Calculated properties

[PBEsol] TaAu4 [No. 87]: density of states within about 0.4 eV of the Fermi energy = 0.652 states/eV per atom, G_H = 31.42 GPa, modulus of elasticity (Hill average) = 89.51 GPa, elastic modulus C11 = 233.7 GPa, elastic modulus C12 = 187.6 GPa, elastic modulus C13 = 175.8 GPa